When Heusler TiPd2Al [Fm-3m] is calculated with r2SCAN, the density of states within about 0.2 eV of the Fermi energy is 0.796 states/eV per atom and the Fermi velocity averaged over the Fermi surface is 3.252 10⁵ m/s. When intermetallic VPt7 [Fm-3m] is calculated with LAK, the density of states within about 0.2 eV of the Fermi energy is 1.342 states/eV per atom, the spin polarisation of the electronic states near the Fermi level is -13.93 % and the largest on-site spin moment is 0.320 μ_B. We ran r²SCAN+SOC on SnMoS2Se2 [Pm] (external pressure of 4 GPa) (remark: doubtful: the average over energy may be far from the value at the Fermi level itself, and can even change the other way) and found that its density of states within about 0.2 eV of the Fermi energy is 0.340 states/eV per atom. When tungsten mononitride (WN) [P63mc] is calculated with LDA (VWN), the density of states within about 0.2 eV of the Fermi energy is 0.701 states/eV per atom and the Fermi velocity averaged over the Fermi surface is 3.924 10⁵ m/s. We ran HSE06 on ScAg5As (scandium silver arsenide) [P4/mmm] (lattice parameters set to ScPd5As values) and found that its density of states within about 0.2 eV of the Fermi energy is 0.373 states/eV per atom. We ran PBEsol on FeCo6Pd [Pmm2] and found that its density of states within about 0.2 eV of the Fermi energy is 0.928 states/eV per atom, its spin polarisation of the electronic states near the Fermi level is -66.51 % and its largest on-site spin moment is 2.648 μ_B. When HfTiIr2Co2Ga2 [P-4m2] is calculated with PBEsol, the density of states within about 0.2 eV of the Fermi energy is 0.380 states/eV per atom, the spin polarisation of the electronic states near the Fermi level is 62.27 %, the largest on-site spin moment is 0.910 μ_B, the magnetocrystalline anisotropy per atom (positive favours an easy axis over an easy plane) is -0.036 meV/atom, the magnetocrystalline anisotropy energy density (positive for an easy axis) is -0.415 MJ/m³ and the atomic orbital magnetic moment (most magnetic element) is 0.011 μ_B. When silver indium sulfide (AgInS2) [R-3m] (external pressure of 16 GPa) is calculated with WC, the density of states within about 0.2 eV of the Fermi energy is 0.148 states/eV per atom.